## Sc5Zr3N8 in R-3m, No. 166, P on the N site (next to 3 Sc and 3 Zr), 1 in 16
v2-sregTM results
average DOS within approximately ±0.4 eV of the Fermi level: 0.209 states/eV per atom

## Ti2Al3 in P4/m, No. 83, Ge on the Al site (next to 6 Al and 6 Ti), 1 in 24
r2SCAN+rVV10 results
average DOS within approximately ±0.4 eV of the Fermi level: 0.546 states/eV per atom

## Mg2Ni3As in P6_3/mmc, No. 194, Ag on the Mg site, 1 in 12
HISS results
average DOS within approximately ±0.4 eV of the Fermi level: 0.357 states/eV per atom

## TiTaCo4Pt2 in Pmm2, No. 25
r2SCAN+rVV10 results
remark: doubtful
average DOS within approximately ±0.4 eV of the Fermi level: 0.474 states/eV per atom
spin polarisation near the Fermi level: -73.17 %
largest local spin magnetic moment μ_spin: 1.392 μ_B

## WMoCrC3 in P-6, No. 174
hybrid DFT (HSE06) results
average DOS within approximately ±0.4 eV of the Fermi level: 0.172 states/eV per atom

## Ti4MoAl3 in Cm, No. 8, Si on the Al site (next to 4 Al, 2 Mo and 6 Ti), 1 in 15
OFR2 results
average DOS within approximately ±0.4 eV of the Fermi level: 0.821 states/eV per atom

## W2Mo2GeSi7 in P4mm, No. 99
hybrid DFT (HSE06) results
average DOS within approximately ±0.4 eV of the Fermi level: 0.073 states/eV per atom

## LaYIn6 in P4/mmm, No. 123, K on the La site, 1 in 4
DFT-PBEsol results
average DOS within approximately ±0.4 eV of the Fermi level: 0.473 states/eV per atom

## Ta8Ge5 in R-3m, Sn substituting for Ge (12-fold site), 1 in 10
r2SCAN+SOC results
average DOS within approximately ±0.4 eV of the Fermi level: 0.548 states/eV per atom

## Ni2AuSn4 in R-3m, Zn substituting for Ni, 1 in 8
DFT (r2SCAN) results
average DOS within approximately ±0.4 eV of the Fermi level: 0.366 states/eV per atom

## TiPt2Se3Te3 in P3m1, No. 156, Br on the Te site (site 3 of 3), 1 in 12
rVV10 results
average DOS within approximately ±0.4 eV of the Fermi level: 0.522 states/eV per atom
spin polarisation near the Fermi level: 25.01 %
net spin magnetization integrated over the cell: 1.548 μ_B
largest local spin magnetic moment μ_spin: 0.385 μ_B

## Ca3Cu2Al7 in C2/m, No. 12, Ag on the Cu site, 1 in 6
DFT (r2SCAN) results
average DOS within approximately ±0.4 eV of the Fermi level: 0.359 states/eV per atom

## La2Fe2GeSi in P4mm, No. 99
DFT (r2SCAN) results
average DOS within approximately ±0.4 eV of the Fermi level: 0.820 states/eV per atom

## W2AgCuAl8 in P312, No. 149, Ta on the W site (next to 9 Al and 3 Cu), 1 in 6
r2SCAN+SOC results
average DOS within approximately ±0.4 eV of the Fermi level: 0.475 states/eV per atom

## AgCu3 in P4/mmm, No. 123, neutral Ag vacancy, 32-atom cell
SOGGA results
average DOS within approximately ±0.4 eV of the Fermi level: 0.297 states/eV per atom

## Zn2SiGeP4 in Pm, No. 6
DFT (r2SCAN) results
average DOS within approximately ±0.4 eV of the Fermi level: 0.109 states/eV per atom